## indium antimonide-I, under biaxial strain of +3% in the (001) plane
PET-OMAD-S+D3(BJ) (machine-learned potential) results
energy relative to the unstrained cell: 9.526 meV/atom
mean in-plane stress, positive in tension: 1.415 GPa

## α-mercury sulfide, under biaxial strain of +3% in the (0001) plane
PET-OMAD-S+D3(BJ) (machine-learned potential) results
energy relative to the unstrained cell: 5.327 meV/atom
mean in-plane stress, positive in tension: 1.252 GPa

## ScInAl2N4 (#166), under biaxial strain of -2.4% in the (0001) plane
DFT (LDA) results
energy relative to the unstrained cell: 21.50 meV/atom
mean in-plane stress, positive in tension: -14.88 GPa

## ordered Ba0.25Ca0.75Ge2 (#155), -3% [0001] uniaxial strain
DFT-PBEsol results
energy relative to the unstrained cell: 5.653 meV/atom
uniaxial stress, positive in tension: -2.541 GPa

## fcc copper, -1% [001] uniaxial strain
MEAM (force field) results
energy relative to the unstrained cell: 0.265 meV/atom
uniaxial stress, positive in tension: -0.709 GPa

## ordered Sn0.125Ge0.125Si0.75 (#25), +3% [010]/[001] shear strain
SevenNet-0 (machine-learned potential) results
energy relative to the unstrained cell: 2.431 meV/atom
shear stress: 1.181 GPa

## BeZnGe2As4 (#82), -0.5% [110] uniaxial strain
DFT (r2SCAN) results
energy relative to the unstrained cell: 0.214 meV/atom
uniaxial stress, positive in tension: -0.652 GPa

## monoclinic Cu2SiS3, +1.8% [010]/[100] shear strain
DFT-PBEsol results
energy relative to the unstrained cell: 0.737 meV/atom
shear stress: 0.769 GPa

## MgZnPbSnS4 (#10), +2.4% strain along [010], no Poisson relaxation
DFT (r2SCAN) results
energy relative to the unstrained cell: 3.674 meV/atom
uniaxial stress, positive in tension: 2.241 GPa

## Ag2Al2STeSe2 (C2), +1% biaxial strain in the (001) plane
DFT-PBEsol results
energy relative to the unstrained cell: 1.101 meV/atom
mean in-plane stress, positive in tension: 0.727 GPa

## ordered Sn0.5Ge0.5Se2 (#12), under biaxial strain of +1.5% in the (100) plane
rVV10 results
energy relative to the unstrained cell: 2.902 meV/atom
mean in-plane stress, positive in tension: 1.139 GPa

## ordered Si0.5Ge0.25Sn0.25 (#8), -1.5% strain along [010], no Poisson relaxation
GFN1-xTB (tight binding) results
energy relative to the unstrained cell: 1.497 meV/atom
uniaxial stress, positive in tension: -1.423 GPa

## RbPtO6Cl (P312), +0.5% uniaxial strain along [0001]
DFT (r2SCAN) results
energy relative to the unstrained cell: 0.079 meV/atom
uniaxial stress, positive in tension: 0.341 GPa

## ordered Mg0.5Zn0.5O (#187), +1.6% [1-100] uniaxial strain
DFT (r2SCAN) results
energy relative to the unstrained cell: 0.908 meV/atom
uniaxial stress, positive in tension: 1.673 GPa

## RuIn3 (#136), under biaxial strain of -2.4% in the (110) plane
DFT-PBEsol results
energy relative to the unstrained cell: 14.92 meV/atom
mean in-plane stress, positive in tension: -4.594 GPa

## CdZn4S3Te2 (#160), under biaxial strain of -1.5% in the (11-20) plane
DFT (r2SCAN) results
energy relative to the unstrained cell: 3.633 meV/atom
mean in-plane stress, positive in tension: -1.599 GPa